DFT results

- In<sub>2</sub>Si<sub>2</sub>O<sub>7</sub> in P2<sub>1</sub>/c: optB88-vdW (remark: doubtful: it includes the strain energy of another functional's geometry) formation energy -2.47 eV per atom
- BeHgS<sub>2</sub> in Cm, (001) biaxial strain, ε<sub>∥</sub> = +1.5%, ε<sub>⊥</sub> = 0: DFT-r2SCAN lowest optical phonon at the zone centre (negative if imaginary) 23.50 cm⁻¹, mean electronic relative permittivity 6.699, long-wavelength refractive index (mean over directions) 2.588
- Rb<sub>2</sub>PdF<sub>2</sub>Br<sub>2</sub> in Pmm2: GW (G0W0@PBEsol) theoretical band gap 3.60 eV
- ZrV<sub>2</sub>Al<sub>2</sub> in P4/mbm, cell parameters taken from ZrTi<sub>2</sub>Al<sub>2</sub>: r²SCAN+SOC density of states within about 0.2 eV of the Fermi level 0.923 states/eV per atom
- TiCuAl<sub>3</sub> in P3m1: optB88-vdW volume 16.9 Å³ per atom
- LaZn<sub>4</sub>Ag<sub>2</sub> in I4/mmm: DFT-PBEsol density of states within about 0.2 eV of the Fermi level 0.284 states/eV per atom, shear modulus (Hill average) 32.30 GPa, Young's modulus (Hill average) 86.62 GPa, elastic constant C11 158.9 GPa, elastic constant C12 58.94 GPa, elastic constant C13 49.83 GPa
- ScTiIrGa in P4mm: DFT-HSE06 lowest optical phonon at the zone centre (negative if imaginary) 98.14 cm⁻¹
- KNaLi<sub>2</sub>Se<sub>2</sub> in P4mm: DFT (LDA) mean electron effective mass 0.25 electron masses
- PbHgS2 in P3m1: HSE12 theoretical smallest direct gap 1.544 eV
- Co2HfSi2 in I4/mmm, -0.75% biaxial strain in the (100) plane: optB88-vdW theoretical band gap 0.00 eV
- Y<sub>2</sub>O<sub>2</sub>ClI in P4mm: DFT-r2SCAN theoretical smallest direct gap 4.265 eV
- Si5Ge3 in P1: GFN1-xTB (tight binding) (remark: without LO-TO splitting) highest zone-center phonon frequency 383 cm⁻¹
- Mg4HgZnO6 in P-3m1: AM05 volume 10.3 Å³ per atom
- ZrNi<sub>5</sub> in Cmmm, +1.6% uniaxial deformation along [010], cell otherwise fixed: DFT-HSE06 theoretical band gap 0.00 eV [observed: unstrained ZrNi5 (AuBe5 type, F-43m): band gap 0 eV (a metal, no gap)]
- AlScIn<sub>2</sub>N<sub>4</sub> in Cm: DFT-PBEsol hole mass (harmonic mean over directions) 0.670 m_e, shear modulus (Hill average) 116.2 GPa, Young's modulus (Hill average) 291.7 GPa, Poisson's ratio (Hill average) 0.255, longitudinal speed of sound in a polycrystal 7.304 km/s
- RbLiGeF<sub>6</sub> in P312: PET-MAD-S 1.6 (machine-learned potential) elastic constant C44 15.81 GPa, Poisson's ratio (Hill average) 0.292, longitudinal speed of sound in a polycrystal 3.912 km/s, transverse speed of sound in a polycrystal 2.121 km/s, elastic Debye temperature 283.4 K